Simulation summary

K2FeIO6 in Fm-3m by r2SCAN => electron effective mass 0.73 electron masses